Formula, System, Theory, Remark, Bader charge averaged over the cations in cation plane 1 [e], Bader charge averaged over the cations in cation plane 2 [e], Bader charge averaged over the cations in cation plane 3 [e], Bader charge averaged over the cations in cation plane 4 [e], Bader charge averaged over the cations in cation plane 5 [e], Bader charge averaged over the cations in cation plane 6 [e]
Pca2_1 Hf0.5Zr0.5O2(111) ferroelectric capacitor with Rh(111) electrodes under short-circuit boundary conditions, "6 cation planes thick, ordered alloy, fcc Rh strained to fit the film, abrupt single-domain model, polarization counted from cubic fluorite, with 1/2 O removed for each outermost cation at its top interface, polarized away from the top interface, planes counted from the interface that the polarization points away from", r2SCAN+rVV10, not checked against measurements, 2.44, 2.67, 2.67, 2.67, 2.67, 2.53
"Ru/o-Hf0.5Zr0.5O2/Ru stack in short circuit ((111)-oriented Pca2_1 film, (0001)-oriented metal)", "6 cation planes thick, ordered alloy, hcp Ru strained to fit the film, abrupt single-domain model, polarization counted from cubic fluorite, with In in place of all the outermost cations and 1/2 O removed for each outermost cation at its top interface, polarized toward the top interface, planes counted from the interface that the polarization points away from", r2SCAN+rVV10, not checked against measurements, 2.58, 2.67, 2.67, 2.67, 2.66, 1.56
short-circuited NbN(111)/Hf0.5Zr0.5O2(001)/NbN(111) capacitor with a polar Pca2_1 film and Nb-terminated electrodes, "8 cation planes thick, ordered alloy, rock-salt NbN strained to fit the film, abrupt single-domain model, polarization counted from cubic fluorite, polarized from bottom to top, with one O moved from the film's outermost layer into the electrode at the top interface, one per 79 Å², neutral cell, planes counted from the interface that the polarization points away from", r2SCAN+rVV10, not checked against measurements; an electrode reconstructed, 2.29, 2.66, 2.67, 2.67, 2.67, 2.67
"short-circuited Ir/KNbO3/Ir heterostructure (tetragonal P4mm film, all layers (001)-oriented)", "16 cation planes thick, ending in NbO2 below and KO above, fcc Ir strained to fit the film, abrupt single-domain model, polarized toward the top interface, reached by spontaneous reversal from the opposite polarity, planes counted from the interface that the polarization points away from", r2SCAN+rVV10, not checked against measurements, 2.56, 0.83, 2.85, 0.83, 2.85, 0.83
a shorted capacitor of wurtzite ZnO (0001) between RuAl(110) electrodes, "8 cation planes thick, CsCl-type RuAl strained to fit the film, abrupt single-domain model, planes counted from the interface that the polarization points away from", r2SCAN+rVV10, not checked against measurements; the electrode is strained by up to 6.2%; an electrode reconstructed, 1.22, 1.26, 1.26, 1.27, 1.27, 1.26
"short-circuited Ir/PbZr0.5Ti0.5O3/Ir heterostructure (tetragonal P4mm film, all layers (001)-oriented)", "17 cation planes thick, ending in (Zr,Ti)O2, ordered alloy, fcc Ir strained to fit the film, abrupt single-domain model, planes counted from the interface that the polarization points away from", r2SCAN+rVV10, not checked against measurements, 2.36, 1.41, 2.46, 1.40, 2.46, 1.40